With r2SCAN ΔSCF, we obtain for a Zn atom (neighbours O at 1.89, 1.92, 2.05 and 2.08 Å; nearest metal In at 2.92 Å; 2.36 Å from the defect) at interstitial H (charge +1; as a hydroxyl; nearest metals Zn at 2.4 Å, In at 2.5 Å, In at 2.7 Å, In at 2.7 Å and Zn at 3.6 Å) in a-InGaZnO₄ at a low density of 5.24 g/cm³ (remark: not checked against measurements; a learned potential made the glass; without the cell's charged background, about 0.2 eV higher per unit of positive charge) a core-level Zn 2p binding-energy shift (relative to its element's mean in the defect-free film) of 0.00 eV.
With PBEsol on HSE06 geometries, we obtain for a vacancy of Si next to interstitial H in alpha-quartz SiO2 (P3221) (charge -2, spin 1/2, about C1 symmetry, nucleus: O with 2 Si at 1.60 to 1.81 Å, part of the defect, 2.49 Å from the atom with the most spin) an isotropic ¹⁷O hyperfine coupling a of -16.9 MHz, an axial ¹⁷O hyperfine coupling b (A∥ = a + 2b) of -7.69 MHz, a quadrupole coupling eQVzz/h of ¹⁷O of -6.04 MHz and a net spin on the atom (in its Voronoi cell) of 0.046 electrons.